DFT results

## B2 HfCo(110) surface (Pm-3m), 13.2 Å film
PBEsol results
remark: not the ground state
surface energy γ: 1.88 J/m²

## MgZn5O6(100) surface (C2), 4.8 Å film
MACE-MPA-0 (machine-learned potential) results
surface energy γ: 0.99 J/m²

## WMoN2(100) surface (Imm2), 8.6 Å film
PET-OMAD-S (machine-learned potential) results
surface energy γ: 1.97 J/m²

## NiAs-type IrSn(10-10) surface, 3.5 Å film
PBE results
remark: doubtful: it includes the strain energy of another functional's geometry
surface energy γ: 1.32 J/m²

## TiMn2Sn(100) surface (Ama2), 6.6 Å film
PW91 results
remark: doubtful: it includes the strain energy of another functional's geometry
surface energy γ: 1.33 J/m²

## Sc4AlGaN6(010) surface (C2/m), 13.8 Å film
r2SCAN results
surface energy γ: 2.82 J/m²

## MgZnO2(10-10) surface (R-3m), 3.5 Å film
PBEsol results
surface energy γ: 1.58 J/m²

## BiRuO3(11-20) surface (R3c), 8.7 Å film
r2SCAN results
remark: doubtful: it includes the strain energy of another functional's geometry
surface energy γ: 1.11 J/m²

## theta-aluminium oxide(100) surface (C2/m), 5.7 Å film
PBEsol results
surface energy γ: 0.71 J/m²
lab value: Al2O3 (phase not stated): mean surface energy 0.905 J/m² (face)

## CSi7(11-20) surface (R3m), 9.1 Å film
PBEsol results
surface energy γ: 1.08 J/m²

## Ga4AlSb5 (Imm2), (100) surface, 4.4 Å film
PET-OMat-S (machine-learned potential) results
surface energy γ: 0.39 J/m²

## B2 RhIn(110) surface, 13.5 Å film
PBEsol results
surface energy γ: 1.23 J/m²